DFT results

When Na2TlAgCl6 [#146] is calculated with r2SCAN+rVV10, the average QTAIM atomic volume of Na is 9.2 Å³, the average QTAIM atomic volume of Tl is 18.1 Å³, the average QTAIM atomic volume of Ag is 19.1 Å³ and the average QTAIM atomic volume of Cl is 31.3 Å³.
When PaPu4O10 [I4/m] is calculated with r²SCAN, the Pa–O nearest-neighbor distance is 2.30 Å and the Pu–O nearest-neighbor distance is 2.34 Å.
When YSc5Ni6 [#65] is calculated with r²SCAN, the absorptive part of the interband relative permittivity at 0.5 eV is 13, the absorptive part of the interband relative permittivity at 0.75 eV is 16, the absorptive part of the interband relative permittivity at 1 eV is 17, the absorptive part of the interband relative permittivity at 1.25 eV is 12, the absorptive part of the interband relative permittivity at 1.5 eV is 8.2 and the absorptive part of the interband relative permittivity at 2 eV is 7.0.
When Hf2Ti3Zn3 [#47] is calculated with r²SCAN, the average QTAIM atomic volume of Hf is 18.2 Å³, the average QTAIM atomic volume of Ti is 14.0 Å³ and the average QTAIM atomic volume of Zn is 19.6 Å³.
When C6H3O2NCl2 [#2] is calculated with r2SCAN+rVV10, the electric field gradient V_zz at N is -2.02 ×10²¹ V/m², the (V_xx − V_yy)/V_zz at the N site is 0.24, the magnitude of C_Q(N) is 0.997 MHz and the frequency of the uppermost N NQR line is 0.806 MHz.
When MnPd6Cu [#225] is calculated with r²SCAN, the reflectivity at 450 nm is 63 %, the reflectivity at 550 nm is 62 %, the reflectivity at 633 nm is 65 % and the reflectivity at 650 nm is 65 %.
We ran r2SCAN+U+rVV10 on CsV2Br6 [C2/m] and found that its cesium 5p occupation number per atom is 6.0, its occupied Cs 5p band centre relative to E_F is -8.24 eV, its vanadium 3d occupation number per atom is 3.5, its occupied V 3d band centre relative to E_F is -1.76 eV, its bromine 4p occupation number per atom is 5.5 and its occupied Br 4p band centre relative to E_F is -3.03 eV.
We ran r²SCAN on Pd5Au6Zn [#71] and found that its electric field gradient V_zz at Zn is 1.80 ×10²¹ V/m², its (V_xx − V_yy)/V_zz at the Zn site is 0.29, its magnitude of C_Q(Zn) is 5.31 MHz and its frequency of the uppermost Zn NQR line is 1.57 MHz.
When K2PbCd2Te4 [#12] is calculated with r2SCAN+SOC, the hole-band spin splitting is 0.00 meV, the VB spin-splitting coefficient α is 0.00 eV Å, the conduction-band spin splitting is 0.00 meV and the conduction band spin splitting parameter α_c is 0.00 eV Å.
When Sr3CaIrO6 [#167] is calculated with r²SCAN, the Bader partial charge averaged over Sr sites is 1.58 e, the Bader partial charge averaged over Ca sites is 1.50 e, the Bader partial charge averaged over Ir sites is 1.58 e and the Bader partial charge averaged over O sites is -1.31 e.
When NaLi2TiCl6 [P1] is calculated with r2SCAN+U, the mean atomic volume is 21.3 Å3/atom.
We ran r2SCAN+rVV10 on C11H21AuCl4N2 [#36] and found that its carbon 2p occupation number per atom is 3.0, its occupied C 2p band center relative to the valence band maximum is -4.47 eV, its chlorine 3p occupation number per atom is 5.4 and its occupied Cl 3p band center relative to the valence band maximum is -1.88 eV.